Calculated properties

crystal; system; functional; remark; nearest-neighbour distance from the molecule's H to surface Hf [Å]; h(Hf) of the precursor above the uppermost heavy atom of the unperturbed layer [Å]; q_Bader of the adsorbed molecule [e]
amorphous HfO2 surface with an OH density of 6.7 nm⁻²; "(cyclopentadienyl)tris(dimethylamido)hafnium adsorbed on a full inhibitor layer of 2,2,6,6-tetramethyl-3,5-heptanedione (enol) (bound by Hthd + OH* → C11H19O2* + H2O; 1.7 per nm²), less one molecule per cell,, simulation cell cross-section 1.19 nm²"; r²SCAN+rVV10; one patch of a glass that a learned potential made; 2.93; -1.5; 0.02